DFT results

Compound	Symmetry	Case	Theory	Remark	γ<sub>surf</sub> [J m-2]
monoclinic Zr<sub>2</sub>CO (110) surface	C2/c	-	r2SCAN	-	1.60
Ca2YNbO6	P21/c	(001) surface	r2SCAN	-	1.19
Sr2MnTeO6	P21/c	(012) surface	r2SCAN	may be polar	1.12
scheelite TmVO<sub>4</sub> (001) surface	-	-	r2SCAN	-	0.88
tetragonal MnGe<sub>2</sub> (101) surface	I4/mcm	-	r2SCAN	-	0.90
monoclinic Cd<sub>2</sub>SbAs<sub>2</sub>I (22-1) surface	C2/c	-	r2SCAN+rVV10	-	0.52
orthorhombic Hf<sub>2</sub>ZrGaN (130) surface	Cmcm	-	r2SCAN	-	1.85
rhombohedral InSnTe (0001) surface	R-3m	-	r2SCAN	-	0.03
cubic CrAl<sub>7</sub> (111) surface	Fm-3m	-	r2SCAN	-	1.00
orthorhombic GeTe (130) surface	Cmcm	-	r2SCAN+D4	-	0.24
tetragonal MnFe<sub>3</sub>Al<sub>4</sub> (112) surface	I4/mmm	-	r2SCAN	-	1.86
parkerite (Ni<sub>3</sub>Bi<sub>2</sub>S<sub>2</sub>)	-	(001) surface, spin-paired calculation	r2SCAN+rVV10	-	0.44
trigonal KAlMo<sub>2</sub>O<sub>8</sub> (0001) surface	P-3m1	-	r2SCAN	-	0.25
triclinic Hg<sub>8</sub>Bi (01-1) surface	P-1	-	r2SCAN+rVV10	-	0.51
orthorhombic AgGaTeSe (011) surface	I2<sub>1</sub>2<sub>1</sub>2<sub>1</sub>	-	r2SCAN+rVV10	-	0.42
GaPSe2S2	P222	(012) surface	r2SCAN	-	0.21
hexagonal MgAg<sub>5</sub> (0001) surface	P-62m	-	r2SCAN	-	0.92
monoclinic Ag<sub>2</sub>CdSnSe<sub>3</sub>S (111) surface	Cm	-	r2SCAN+rVV10	-	0.49
Rb3Se2S	P-62m	(10-11) surface	r2SCAN	-	0.24
trigonal V<sub>2</sub>C (01-12) surface	P-3m1	-	r2SCAN	-	2.90
orthorhombic ordered Ba<sub>0.5</sub>Sr<sub>0.5</sub>ZrO<sub>3</sub> (010) surface	Cmmm	-	r2SCAN	-	1.41
rhombohedral LiTbS<sub>2</sub> (0001) surface	R-3m	-	r2SCAN	-	0.37
tetragonal SrMg<sub>6</sub>MnO<sub>8</sub> (001) surface	P4/mmm	-	r2SCAN+U	may be polar	0.32
HoNiO3	Pnma	(100) surface	r2SCAN	-	1.58
SnV4O12	C2	(110) surface	r2SCAN+rVV10	may be polar	0.64
Chevrel-phase SmMo<sub>6</sub>S<sub>8</sub> (11-20) surface	-	-	r2SCAN	-	0.59
tetragonal KBaCu<sub>2</sub>Te<sub>4</sub> (112) surface	I4mm	-	PBEsol	-	0.38
tetragonal Sc<sub>3</sub>AuO (110) surface	I4/mcm	-	r2SCAN	-	1.59
orthorhombic Pb<sub>2</sub>PtO<sub>6</sub> (010) surface	Pnnm	-	r2SCAN	-	1.19
KBa2O	Cmme	(011) surface	r2SCAN+rVV10	-	0.23
monoclinic Mg<sub>2</sub>Si<sub>5</sub>N<sub>8</sub> (110) surface	Cc	-	r2SCAN	-	2.11
In4SnSe8	P-4	(110) surface	r2SCAN+rVV10	may be polar	0.56